Calculated properties

[r2SCAN+SOC] HfPd9Sn2 (P4/mmm, no. 123), neutral Pd-site vacancy (site 3 of 4), 24-atom simulation cell: mean density of states in a window of roughly ±0.4 eV centred on EF = 0.256 states/eV per atom
[GGA-PBEsol] CsIBr2 (R-3m), (10-10) surface, 14.8 Å film: surface energy σ = 0.10 J m⁻²
[r²SCAN] NbS5TeW2, neutral W-site vacancy (next to 4 S and 2 Te) in a sheet, 27-atom simulation cell (remark: doubtful): vacuum work function = 5.26 eV
[r2SCAN+SOC] F6NaPdTl2 (I4/mmm, no. 139): mean density of states in a window of roughly ±0.4 eV centred on EF = 0.285 states/eV per atom
[HSE] NbNiRh(010) surface (Amm2, no. 38), d_slab = 3.6 Å: vacuum work function = 4.08 eV
[r2SCAN+rVV10+SOC] silver thioaluminate (AgAlS2) (P3m1, no. 156), Zn incorporated on the Ag sublattice, 1 out of 9: calculated width of the largest electronic gap close to EF = 2.225 eV, calculated ε(lowest unoccupied) − ε(highest occupied) = 0.000 eV; vs measured: undoped AgAlS2 (chalcopyrite, I-42d): band gap = 3.13 eV
[HSEsol] GaN6Sc5(010) surface (C2/m, no. 12), d_slab = 4.7 Å: electron affinity χ = 3.08 eV
[HSE] Ni4Si4Ti2Zr (Immm, no. 71): V/N = 13.1 Å^3/atom